formula & symmetry & system & theory & remark & result \\
\hline
amorphous 5:1:3 indium-gallium-zinc oxide & - & O atom (bonded to 3 In and 1 Zn; to 2 In and 1 Zn without the defect; 3.92 Å from the defect) at interstitial H (charge -1; as a hydroxyl; nearest metals Zn at 2.4 Å, In at 2.6 Å, In at 2.7 Å, In at 2.7 Å and In at 2.8 Å) & DFT-r2SCAN & not checked against measurements; a learned potential made the glass; it may ionize in a larger cell; metals trap two of the electrons, and in HSE06 such forms are almost never as stable as charge +1; without the cell's charged background, about 0.2 eV higher per unit of positive charge; with the core hole its sign may differ & initial-state O 1s binding-energy shift (relative to its element's mean in the defect-free film) -0.24 eV; initial-state O 1s binding-energy shift (relative to the same atom without the defect) 0.05 eV \\
elementary step CH$_3$NC(CH$_3$)(O)NCH$_3$* + * → CH$_3$NC(CH$_3$)O* + CH$_3$N* on Ru(10$\bar{1}$1) & - & - & r2SCAN+rVV10//rev-vdW-DF2 & not checked against measurements & reaction energy (each species adsorbed separately) -1.41 eV \\
wet-etch step in which aqueous HF$_2$⁻ breaks the Si-O bond of the SiO$_2$ cluster model Si(OSiH$_3$)(OH)F-OSiH$_3$ & - & explicit solvation by 3 further H2O, 1 mol dm⁻³ etchant, by an associative mechanism & ωB97M-V/SMD//B3LYP-D4 & this method missed its lab check; the change with temperature is unreliable & Gibbs energy barrier at 80 °C (largest rise from the reactants or any minimum reached first) 53.0 kJ/mol; log10 of the Eyring rate per bond in s⁻¹ (80 °C, 1 mol/L of etchant) 5.0 \\
cubic SrTiO3 & Pm-3m & Cu on Ti's site & DD-RSH-CAM & less sure for a partly filled d or f shell; this method missed its lab check & transition level above valence band (0/-1) 0.86 eV; transition level below conduction band (0/-1) 3.40 eV; transition level above valence band (-1/-2) 1.29 eV; transition level below conduction band (-1/-2) 2.98 eV \\
the reaction CH3CHO* → CH2CHO* + H* on Cu(111) & - & - & r2SCAN+rVV10//rev-vdW-DF2 & not checked against measurements & reaction energy (each species adsorbed separately) -0.18 eV \\
gas-phase dissociative electron attachment e⁻ + AsH2Me → AsHMe⁻ + H & - & - & ωB97M-V//ωB97X-D3(BJ) & not checked against measurements & thermochemical threshold energy at 0 K 2.18 eV \\
InAl$_7$N$_8$ & Cm & La-on-In substitution, chemically ordered alloy, elemental reservoirs (Δμ$_i$ = 0 for all species) & DFT-HSE06 & a hybrid suits this metal reservoir poorly; not checked against measurements & formation energy with Fermi level in mid gap -0.15 eV; most stable charge with Fermi level in mid gap 0.00 e; formation energy with Fermi level at valence band top (charge +1) -0.90 eV; formation energy with Fermi level at valence band top (charge 0) -0.15 eV \\
Ni2Si & Pnma & interstitial F, most stable site, F next to 1 Si and 3 Ni & DFT-r2SCAN & - & Bader charge of F -0.92 e; Bader volume of F 8.2 Å³ \\